Simulation summary

Q: What does r2SCAN give for RhAu2Sn4 (No. 12)?
A: The electrons per atom (filled shells, Sn 5p) is 2.5 and the band centre from the Fermi level (filled shells, Sn 5p) is -3.17 eV.

Task: estimate the r2SCAN result for Mg2Au2Zn (No. 127).
Answer: electrons per atom (filled shells, Au 5d) 9.8, band centre from the Fermi level (filled shells, Au 5d) -5.17 eV, electrons per atom (filled shells, Zn 3d) 10 and band centre from the Fermi level (filled shells, Zn 3d) -7.53 eV

Q: What does r2SCAN give for LaAu2Zn (No. 63)?
A: The electrons per atom (filled shells, Zn 3d) is 10 and the band centre from the Fermi level (filled shells, Zn 3d) is -7.56 eV.

Task: estimate the r2SCAN+rVV10 result for La3YSe6 (Pnnm).
Answer: electrons per atom (filled shells, La 5d) 1.8, electrons per atom (filled shells, La 4f) 0.2, band centre from the valence band top (filled shells, La 4f) -1.60 eV, electrons per atom (filled shells, Y 4d) 1.8, electrons per atom (filled shells, Se 4p) 4.7 and band centre from the valence band top (filled shells, Se 4p) -2.17 eV

Task: estimate the r2SCAN result for SrY2Al9 (No. 166).
Answer: electrons per atom (filled shells, Y 4d) 2.2, band centre from the Fermi level (filled shells, Y 4d) -2.04 eV, electrons per atom (filled shells, Al 3p) 2.2 and band centre from the Fermi level (filled shells, Al 3p) -3.54 eV

Task: estimate the r2SCAN result for La2YRh4Sb3 (No. 115).
Answer: electrons per atom (filled shells, Rh 4d) 8.5, band centre from the Fermi level (filled shells, Rh 4d) -2.53 eV, electrons per atom (filled shells, Sb 5s) 1.5, band centre from the Fermi level (filled shells, Sb 5s) -10.20 eV, electrons per atom (filled shells, Sb 5p) 3.4 and band centre from the Fermi level (filled shells, Sb 5p) -3.69 eV

Q: What does r2SCAN+rVV10 give for rhombohedral WS2?
A: The electrons per atom (filled shells, W 5d) is 4.9, the band centre from the valence band top (filled shells, W 5d) is -4.01 eV, the electrons per atom (filled shells, S 3p) is 4.3 and the band centre from the valence band top (filled shells, S 3p) is -4.27 eV.

Task: estimate the r2SCAN result for Ni2CuAl2 (No. 15).
Answer: electrons per atom (filled shells, Ni 3d) 8.9, band centre from the Fermi level (filled shells, Ni 3d) -2.02 eV, electrons per atom (filled shells, Cu 3d) 9.7, band centre from the Fermi level (filled shells, Cu 3d) -3.71 eV, electrons per atom (filled shells, Al 3p) 2.5 and band centre from the Fermi level (filled shells, Al 3p) -4.33 eV

Task: estimate the r2SCAN result for Ce3NS3 (No. 62).
Answer: electrons per atom (filled shells, Ce 5d) 1.4, band centre from the Fermi level (filled shells, Ce 5d) -3.73 eV, electrons per atom (filled shells, Ce 4f) 1.2, band centre from the Fermi level (filled shells, Ce 4f) -0.54 eV, electrons per atom (filled shells, N 2p) 3.8 and band centre from the Fermi level (filled shells, N 2p) -2.79 eV

Q: What does r2SCAN give for PuGe3 (No. 221)?
A: The electrons per atom (filled shells, Pu 6d) is 2.8, the band centre from the Fermi level (filled shells, Pu 6d) is -4.50 eV, the electrons per atom (filled shells, Pu 5f) is 5.5, the band centre from the Fermi level (filled shells, Pu 5f) is -0.92 eV, the electrons per atom (filled shells, Ge 4s) is 1.3 and the band centre from the Fermi level (filled shells, Ge 4s) is -8.17 eV.

Q: What does r2SCAN give for CuAgSb (No. 139)?
A: The electrons per atom (filled shells, Sb 5p) is 3.8 and the band centre from the Fermi level (filled shells, Sb 5p) is -3.41 eV.

Q: What does r2SCAN+rVV10 give for In2GaCl3 (No. 2)?
A: The electrons per atom (filled shells, Cl 3p) is 5.4 and the band centre from the valence band top (filled shells, Cl 3p) is -3.98 eV.

Task: estimate the r2SCAN+rVV10 result for Ge2SiSe4 (No. 14).
Answer: electrons per atom (filled shells, Ge 4s) 1.9, band centre from the valence band top (filled shells, Ge 4s) -6.60 eV, electrons per atom (filled shells, Ge 4p) 1.9, electrons per atom (filled shells, Si 3p) 2.3, electrons per atom (filled shells, Se 4p) 4.4 and band centre from the valence band top (filled shells, Se 4p) -2.83 eV

Task: estimate the r2SCAN+rVV10 result for Os3H2C8O8S2 (No. 15).
Answer: electrons per atom (filled shells, O 2p) 4.4, band centre from the valence band top (filled shells, O 2p) -5.93 eV, electrons per atom (filled shells, S 3p) 4.5 and band centre from the valence band top (filled shells, S 3p) -1.93 eV

Task: estimate the r2SCAN result for SrHfCu4Al2 (No. 187).
Answer: electrons per atom (filled shells, Hf 5d) 3.4, band centre from the Fermi level (filled shells, Hf 5d) -2.67 eV, electrons per atom (filled shells, Cu 3d) 9.7, band centre from the Fermi level (filled shells, Cu 3d) -3.46 eV, electrons per atom (filled shells, Al 3p) 2.8 and band centre from the Fermi level (filled shells, Al 3p) -2.89 eV

Task: estimate the r2SCAN+U result for MgMn5Ti(PO4)6 (No. 1).
Answer: electrons per atom (filled shells, O 2p) 5.1 and band centre from the valence band top (filled shells, O 2p) -4.36 eV

Task: estimate the r2SCAN+rVV10 result for Ba12P6N (No. 148).
Answer: electrons per atom (filled shells, Ba 5p) 6.0, band centre from the Fermi level (filled shells, Ba 5p) -14.26 eV, electrons per atom (filled shells, P 3p) 4.8, band centre from the Fermi level (filled shells, P 3p) -2.10 eV, electrons per atom (filled shells, N 2p) 4.8 and band centre from the Fermi level (filled shells, N 2p) -1.95 eV

Task: estimate the r2SCAN result for NbCrMn4 (No. 216).
Answer: electrons per atom (filled shells, Nb 4d) 4.5, band centre from the Fermi level (filled shells, Nb 4d) -2.24 eV, electrons per atom (filled shells, Cr 3d) 4.9, band centre from the Fermi level (filled shells, Cr 3d) -2.20 eV, electrons per atom (filled shells, Mn 3d) 5.8 and band centre from the Fermi level (filled shells, Mn 3d) -2.61 eV

Q: What does r2SCAN give for Ti2V2Al (No. 139)?
A: The electrons per atom (filled shells, Ti 3d) is 3.0, the band centre from the Fermi level (filled shells, Ti 3d) is -1.53 eV, the electrons per atom (filled shells, V 3d) is 3.9, the band centre from the Fermi level (filled shells, V 3d) is -1.50 eV, the electrons per atom (filled shells, Al 3p) is 2.6 and the band centre from the Fermi level (filled shells, Al 3p) is -2.73 eV.

Task: estimate the r2SCAN result for AgPS2 (No. 148).
Answer: electrons per atom (filled shells, Ag 4d) 9.9, band centre from the valence band top (filled shells, Ag 4d) -3.10 eV, electrons per atom (filled shells, P 3p) 2.9, electrons per atom (filled shells, S 3p) 4.5 and band centre from the valence band top (filled shells, S 3p) -3.44 eV

Q: What does r2SCAN+U give for Ba2Fe11Ge2O22 (No. 164)?
A: The electrons per atom (filled shells, Ba 5p) is 5.9, the band centre from the Fermi level (filled shells, Ba 5p) is -12.59 eV, the electrons per atom (filled shells, Fe 3d) is 5.7, the band centre from the Fermi level (filled shells, Fe 3d) is -7.21 eV, the electrons per atom (filled shells, Ge 4s) is 0.5 and the band centre from the Fermi level (filled shells, Ge 4s) is -9.08 eV.

Task: estimate the r2SCAN result for Ca2Ni2Al (No. 15).
Answer: electrons per atom (filled shells, Ni 3d) 9.0, band centre from the Fermi level (filled shells, Ni 3d) -1.63 eV, electrons per atom (filled shells, Al 3p) 2.9 and band centre from the Fermi level (filled shells, Al 3p) -2.34 eV

Q: What does r2SCAN+rVV10 give for C20H14N2O8 (No. 2)?
A: The electrons per atom (filled shells, C 2p) is 2.5, the band centre from the valence band top (filled shells, C 2p) is -5.93 eV, the electrons per atom (filled shells, H 1s) is 0.6, the band centre from the valence band top (filled shells, H 1s) is -7.23 eV, the electrons per atom (filled shells, O 2p) is 4.7 and the band centre from the valence band top (filled shells, O 2p) is -4.55 eV.

Task: estimate the r2SCAN result for Cs3AgF7 (No. 127).
Answer: electrons per atom (filled shells, Cs 5p) 5.9, band centre from the Fermi level (filled shells, Cs 5p) -5.65 eV, electrons per atom (filled shells, Ag 4d) 8.6, band centre from the Fermi level (filled shells, Ag 4d) -5.49 eV, electrons per atom (filled shells, F 2p) 5.6 and band centre from the Fermi level (filled shells, F 2p) -2.71 eV